{"compound": "gamma-MgH2 (001)", "method": "r2SCAN", "specific surface energy [J/m^2]": 0.69}
{"compound": "PrPd5Zn2 (114)", "space_group": "I4/mmm, no. 139", "method": "PBEsol", "specific surface energy [J/m^2]": 1.35}
{"compound": "NaLa5Ti5O18 (0001)", "space_group": "R3, no. 146", "method": "r2SCAN", "specific surface energy [J/m^2]": 0.92}
{"compound": "ScNiSi2", "space_group": "Cmcm", "system": "(111) surface, no spin", "method": "r2SCAN", "specific surface energy [J/m^2]": 1.59}
{"compound": "body-centered cubic Nb (110)", "method": "r2SCAN", "specific surface energy [J/m^2]": 2.21, "expt.": "Nb (Im-3m): mean surface energy 2.21 J/m² (at melting point, in vacuum, zero creep)"}
{"compound": "La2CuGe2 (20-1)", "space_group": "C2/m, no. 12", "method": "r2SCAN", "specific surface energy [J/m^2]": 0.69}
{"compound": "Pd2OCl2", "space_group": "I41/amd", "system": "(001) surface", "method": "r2SCAN+rVV10", "remark": "may be polar", "specific surface energy [J/m^2]": 0.90}
{"compound": "UTc3C (110)", "space_group": "Pm-3m, no. 221", "method": "PBEsol", "specific surface energy [J/m^2]": 2.84}
{"compound": "La4Ti3O12 (11-26)", "space_group": "R-3, no. 148", "method": "r2SCAN", "specific surface energy [J/m^2]": 1.14}